Calculations on the bond scission of adsorbed CCHCCHCHO that gives CCHCCHCO* and H* on ruthenium (0001) with rev-vdW-DF2 (remark: not checked against measurements) yield a surface reaction energy ΔE, each adsorbate in its own cell of -0.36 eV.
With r2SCAN+rVV10//rev-vdW-DF2, we obtain for the dissociation step CH(a) → C(a) + H(a) on Mo(110) with a pre-existing adlayer of 10.7 O atoms per nm² (periodic surface cell of 1.12 square nanometres) (remark: not checked against measurements; the layer rearranges into a lower form than its reference; the layer has a lower arrangement that the search missed) a surface reaction energy ΔE, each adsorbate in its own cell of -0.14 eV.
With HSE06-D3(BJ)//r2SCAN+rVV10, we obtain for the reaction Ru(EtCp)* + H2 → RuH* + EtCpH on amorphous SiO2 with 4.1 OH per nm², carrying the product of O-H* + Ru(EtCp)(dmpd) → O-Ru(EtCp)* + Hdmpd (1.45 nm² periodic slab model) (remark: not checked against measurements; one patch of a glass that a learned potential made; the precursor's own reaction is doubtful; the reference surface isn't in its lowest form; the reference surface relaxed to a lower form; the slab has a lower form) a ΔE_rxn (separated reactants → adsorbed products) of 0.01 eV.
With rev-vdW-DF2//r2SCAN+rVV10, we obtain for the reaction MoCl5 → MoCl4* + Cl* at a full inhibitor layer of trichloro(propyl)silane (bound by Si(nPr)Cl3 → SiC3H7* + 3 Cl*; 1.3 per nm²) on clean tungsten (110) surface (1.48 nm² periodic slab model) (remark: not checked against measurements; its electronic state is in doubt; other bonds change too; the inhibitors move aside, over an unknown barrier) a ΔE_rxn (separated reactants → adsorbed products) of -5.29 eV.
Calculations on the formation of 2 O* from O₂* on Rh(111) carrying 1.9 EtCp groups/nm² (periodic surface cell of 1.57 square nanometres) with RPBE//rev-vdW-DF2 (remark: not checked against measurements) yield a surface reaction energy ΔE, each adsorbate in its own cell of -2.73 eV.
Calculations on the bond scission of adsorbed CH₂C(O)CHNCH₂O that gives CH₂NCHC(CH₂)O* and O* on copper (111) with optB88-vdW//rev-vdW-DF2 (remark: not checked against measurements) yield a surface reaction energy ΔE, each adsorbate in its own cell of 0.68 eV.
With rev-vdW-DF2, we obtain for the elementary step Mo(NH₃)F₃* → Mo(NH₃)F₂* + F* on β-Mo₂N(001) (Mo/N termination) (remark: this method puts whole depositions too far uphill) a surface reaction energy ΔE, each adsorbate in its own cell of -0.08 eV.
Calculations on the reaction SiH2I* → SiH2* + I* on Si-terminated C54-TiSi2(111) with RPBE//rev-vdW-DF2 (remark: not checked against measurements) yield a surface reaction energy ΔE, each adsorbate in its own cell of -0.11 eV.